DFT (PBEsol) predicts that V<sub>In</sub>[0] (12-fold site) in tetragonal Zr<sub>4</sub>MoIn<sub>3</sub> (P4/mmm) (32-atom cell, from the pure elements) has a formation enthalpy of 2.1 eV.